DFT results

Ti5ZnBi3 (space group P6_3/mcm) | r²SCAN | density of states at the Fermi energy: 0.49 per eV per atom
Y4Ga12Sn (space group Im-3m) | r²SCAN | density of states at the Fermi energy: 0.44 per eV per atom
Mg2Bi (space group P4/nmm) | r²SCAN+rVV10 | density of states at the Fermi energy: 0.41 per eV per atom
Ca3Pt3Al (space group Cmcm) | r²SCAN | density of states at the Fermi energy: 0.39 per eV per atom
WFe2Pt (space group I-4m2) | r²SCAN | density of states at the Fermi energy: 0.57 per eV per atom
NiPd2Pt (space group P4mm) | r²SCAN | density of states at the Fermi energy: 0.71 per eV per atom
ScMn2Co9 (space group R-3m) | r²SCAN | density of states at the Fermi energy: 0.84 per eV per atom
YMg2Al9 (space group R-3m) | r²SCAN | density of states at the Fermi energy: 0.44 per eV per atom
Ba7Ru4O15Br2 (space group R-3m) | r²SCAN | density of states at the Fermi energy: 0.079 per eV per atom
CuZnCr4Te8 (space group F-43m) | r²SCAN+rVV10 | density of states at the Fermi energy: 0.24 per eV per atom
Pa8HfS17 (space group C2/m) | r²SCAN | density of states at the Fermi energy: 0.54 per eV per atom
Sc3Cu4Ge2Si2 (space group Immm) | r²SCAN | density of states at the Fermi energy: 0.18 per eV per atom
Mg3Au2 (space group I4/mmm) | r²SCAN | density of states at the Fermi energy: 0.27 per eV per atom
Ba3Ga3Si (space group Imm2) | r²SCAN | density of states at the Fermi energy: 0.47 per eV per atom
Ti3Ir2Ge3 (space group P-62m) | r²SCAN | density of states at the Fermi energy: 0.41 per eV per atom
NiPu2HfS5 (space group Cmc2_1) | r²SCAN | density of states at the Fermi energy: 0.088 per eV per atom